DFT results

otherwise uncovered (101̄0) surface of AlN, reaction Ga(CH3)3(g) + NH2* → NH(Ga(CH3)2)* + CH4(g) (exchange with a surface group; the two bonds swap partners) at a surface Al atom, neighbouring N atom carrying H, lateral cell area 1.23 nm² by rev-vdW-DF2//r2SCAN+rVV10 (remark: not checked against measurements; other bonds change too; the reference surface relaxed to a lower form; the surface rearranged as it relaxed) => ΔE_rxn from the separated reactants to the separated products -1.49 eV, reaction energy from separated reactants to adsorbed products, before desorption -1.03 eV
a-Ta₂O₅, reaction Ta-O + HBr → Ta-Br + H-O of one molecule with one Ta-O bond, lowest of all such bonds tested by r2SCAN on r2SCAN+rVV10 geometries (remark: the same calculation in r2SCAN+rVV10 missed its lab check on reaction energies; a learned potential made the glass; the search is unsure in glasses with a metal; the attacked bond doesn't fully break) => net reaction energy E_rxn (reference: molecule in vacuum and empty glass matrix, negative values favorable) 0.02 eV
α-AlF3(01-12) at its fivefold site, ligand transfer F* + SiCl4 → Cl* + SiFCl3, which hands Cl to a top Al atom (originally bonded to 5 F; already with 1 Cl in place of as many F), 1.92 nm² cell by rev-vdW-DF2//r2SCAN+rVV10 (remark: not checked against measurements; other bonds change too; the ligand ends on another atom) => ΔE (most strongly bound state found → separated products) 0.88 eV
decomposition of SiH₂Cl₂* to SiHCl₂* + H* over Ni/Si-terminated NiSi(111) in the presence of preadsorbed atomic chlorine (6.9 atoms/nm²), 1.16 nm² surface supercell by RPBE//rev-vdW-DF2 (remark: not checked against measurements; the layer rearranges into a higher form than its reference, and a lower one may exist) => surface reaction energy ΔE, each adsorbate in its own cell 0.97 eV
HI* → H* + I* on PF₃-precovered Mo(110) (3.6 PF₃/nm²), 1.12 nm² surface supercell by r2SCAN+rVV10//rev-vdW-DF2 (remark: not checked against measurements) => surface reaction energy ΔE, each adsorbate in its own cell -2.55 eV
the reaction CH3CHO* → CH3CO* + H* on Al/Ru-terminated RuAl(110) by optB88-vdW//rev-vdW-DF2 (remark: not checked against measurements) => surface reaction energy ΔE, each adsorbate in its own cell -0.59 eV
clean (001) surface of anatase TiO₂, etch step HBr(g) → Br (on 1 Ti) + H (on 1 O), with the surface's Ti-O parted (HBr splitting its H-Br bond, starting over Ti and O), surface unit cell of 1.28 nm² by rev-vdW-DF2//r2SCAN+rVV10 (remark: not checked against measurements; the surface is metastable, as it has a lower form) => reaction energy ΔE_r from the isolated reactants to the product -2.02 eV
organosilicate glass (SiCOH) with one methyl group to three Si (modelled as Si30C10O55H30), reaction Si-O + H2S → Si-SH + H-O of one molecule with one Si-O bond, at one 1.62 Å bond picked as typical, with the attacked Si bonded to 4 O, and the leaving O to 2 Si at an angle of 136° to the bond by rev-vdW-DF2 on r2SCAN+rVV10 geometries (remark: the same calculation in r2SCAN+rVV10 missed its lab check on reaction energies; the glass is a bond-switching model) => net reaction energy E_rxn (reference: molecule in vacuum and empty glass matrix, negative values favorable) 1.11 eV
bond scission in Mo(C₆H₆)₂(NH₃)* to give Mo(C₆H₆)₂* and NH₃* on a β-Mo₂N(001) slab terminated by Mo and N atoms by rev-vdW-DF2 (remark: this method puts whole depositions too far uphill; an adsorbate's ring lies on the surface, and has nearly left its metal; an adsorbed state has a lower form, perhaps behind a barrier; the program warned about an electronic state) => surface reaction energy ΔE, each adsorbate in its own cell 2.17 eV
amorphous Si₃N₄ functionalized with NH₂ (4.3/nm²) and NH (4.3/nm²), etch step (*N)2(*NH)Si(OH) + H2O(g) → (*N)(*NH)Si(OH)2 + *NH (H2O breaking the Si-N back bond (to *N)), central Si with r(Si–O) = 1.64 Å and r(Si–N) = 1.71, 1.79, 1.86 Å before reaction, scissile bond 1.86 Å, A_cell = 1.16 nm² by rev-vdW-DF2//r2SCAN+rVV10 (remark: not checked against measurements; its edge-sharing tetrahedra may be unusually reactive; one patch of a glass that a learned potential made; one site of one small amorphous model; the surface is metastable, as it has a lower form) => energy of the product state with respect to the non-interacting reactants -1.63 eV
Ta(CH₃O)₄(NH₃)* dissociation into Ta(CH₃O)₃(NH₃)* + CH₃O* on the nitrogen-terminated (101̄1) surface of ε-TaN by rev-vdW-DF2 (remark: this method puts whole depositions too far uphill) => surface reaction energy ΔE, each adsorbate in its own cell -0.51 eV
Al(CH₃CH(CH₂)CH₃)2(ads) + CuCl(ads) → Al(CH₃CH(CH₂)CH₃)2Cl(ads) + Cu(ads) on θ-CuAl₂(101) with mixed Al/Cu termination by optB88-vdW//rev-vdW-DF2 (remark: this method puts whole depositions too far uphill) => surface reaction energy ΔE, each adsorbate in its own cell -0.21 eV
the reaction HCOOH* → HCO* + OH* on Ir(111) precovered with 1.9 (MeCp) per nm², 1.61 nm² cell by RPBE//rev-vdW-DF2 (remark: not checked against measurements) => surface reaction energy ΔE, each adsorbate in its own cell 0.16 eV
reaction Al(N(CH3)2)Cl* → AlCl* + N(CH3)2* on Al/Cu-terminated η2-CuAl(001) (axes b < c < a) by rev-vdW-DF2 (remark: this method puts whole depositions too far uphill) => surface reaction energy ΔE, each adsorbate in its own cell 0.59 eV
α-cristobalite SiO2(101) with 4.9 single silanols per nm², reaction O-SiH2I* + OH → O-SiH2(OH)* + I (ligand's substitution by a radical; following O-H* + SiH2I2 → O-SiH2I* + HI; the grafted Si is bonded to one O of the surface), 1.63 nm² cell by RPBE//r2SCAN+rVV10 (remark: not checked against measurements; the products apart lie too high, without the free I atom's spin-orbit coupling) => ΔE_rxn from the separated reactants to the separated products -2.11 eV, desorption energy of the gaseous product -0.18 eV
the reaction cyclo[C(CHC)CCHCHCH]* → cyclo[CCCHCHCH]* + CHC* on Al-terminated Ni2Al3(10-11) by optB88-vdW//rev-vdW-DF2 (remark: not checked against measurements) => surface reaction energy ΔE, each adsorbate in its own cell 0.09 eV
borosilicate glass with four B to 15 Si (modelled as Si30B8O72), reaction Si-O + H2 → Si-H + H-O of one molecule with one Si-O bond, at one 1.63 Å bond picked for a low transition state and for a low product, with the attacked Si bonded to 4 O, and the leaving O to 1 B and 1 Si at an angle of 137° to the bond by rev-vdW-DF2 on r2SCAN+rVV10 geometries (remark: the same calculation in r2SCAN+rVV10 missed its lab check on reaction energies; the glass is a bond-switching model) => net reaction energy E_rxn (reference: molecule in vacuum and empty glass matrix, negative values favorable) 0.58 eV
otherwise clean Si(001)-(2×1) surface whose top layer is Ge, reaction BCl* → B* + Cl* (decomposition of an adsorbed fragment; the group's Cl moves to a surface Ge atom that is two bonds from its site) bridging the two atoms of one dimer (Ge and Ge), 2.36 nm² surface cell by HSE06-D3(BJ)//r2SCAN+rVV10 (remark: not checked against measurements; a state with two lone dangling bonds may have a lower, spin-polarized form; the reference surface isn't in its lowest form) => reaction energy 0.98 eV
otherwise clean germanium (001)-(2×1) surface, reaction SiH2CH3* → SiH(CH3)* + H* (decomposition of an adsorbed fragment; the group's H moves to a surface Ge atom that is bonded to its site, and its Si atom bonds to a surface Ge atom that is bonded to its site) at neighbouring atoms of two dimers in one row (Ge-SiH2CH3 and Ge-H), surface cell area 2.56 nm² by RPBE//r2SCAN+rVV10 (remark: not checked against measurements; the reference surface relaxed to a lower form) => ΔE_r (product at best site found) 0.36 eV
Ta(110) bearing 4.9 terrace Cl per nm², etch step *TaOCl2 + *Cl → TaOCl3(g) (the Ta is an adatom, and takes Cl from the terrace), surface unit cell of 1.23 nm² by RPBE//r2SCAN+rVV10 (remark: not checked against measurements) => reaction energy to the separated products 1.97 eV, reaction energy with the adsorbed products as the final state 0.42 eV, product desorption energy 1.55 eV
the reaction CH3CH2OH* → CH2CH2OH* + H* on Ru(0001) precovered with 1.3 cod per nm², 1.59 nm² cell, cod: 1,5-cyclooctadiene by RPBE//rev-vdW-DF2 (remark: not checked against measurements) => surface reaction energy ΔE, each adsorbate in its own cell 0.22 eV
H transfer from adsorbed SiH₃CH₃ to the surface, leaving adsorbed SiH₂CH₃, on Si-terminated C54-TiSi₂(111) already bearing 3.7 N(CH₃)₂ per square nanometer, 1.36 nm² surface supercell by optB88-vdW//rev-vdW-DF2 (remark: not checked against measurements) => surface reaction energy ΔE, each adsorbate in its own cell -0.05 eV
porous low-k organosilicate glass (SiCOH) with two methyl groups per three Si atoms (simulated as Si₂₇C₁₈O₄₅H₅₄), reaction Si-O + CH3OH → Si-OCH3 + H-O of one molecule with one Si-O bond, for one representative 1.62 Å Si–O bond, attacked Si coordinated by 3 O and 1 C, leaving O by 2 Si, Si–O–Si angle 139° by PBE0-D3(BJ) on r2SCAN+rVV10 geometries (remark: the same calculation in r2SCAN+rVV10 missed its lab check on reaction energies; the glass is a bond-switching model) => net reaction energy E_rxn (reference: molecule in vacuum and empty glass matrix, negative values favorable) 0.14 eV
the reaction CHCHCHC* → CCHCHC* + H* on Pt(111) by r2SCAN+rVV10//rev-vdW-DF2 (remark: not checked against measurements) => surface reaction energy ΔE, each adsorbate in its own cell -0.39 eV